We ran r2SCAN meta-GGA on Cr4GaB4 in Immm (remark: the magnetic order is undecided) and found that its net spin moment is 0.1 μB per atom. We ran r2SCAN meta-GGA on Pa3Co3Sb4 in I-43d and found that its net spin moment is 0.0 μB per atom. We ran r²SCAN+rVV10 on Nb₃Al₂C in P4₁32, #213 and found that its net spin moment is 0.0 μB per atom. We ran r2SCAN meta-GGA on Ca₆Nb₂₁C₂₆ in Fm3̄m, #225 (remark: the magnetic order is undecided) and found that its net spin moment is 0.0 μB per atom. When NaTaB₃ in R3̄m, #166 is calculated with r2SCAN meta-GGA, the net spin moment is 0.0 μB per atom. When NbPt₂Zn in I4/mmm, #139 is calculated with r2SCAN meta-GGA (remark: the magnetic order is undecided), the net spin moment is 0.2 μB per atom. We ran r2SCAN meta-GGA on LiBaLaWO₆ in R3, #146 and found that its net spin moment is 0.0 μB per atom. When TmCu₃I₃Cl₃ in P31m, #157 is calculated with r2SCAN meta-GGA (remark: 4f moments left out), the net spin moment is 0.0 μB per atom.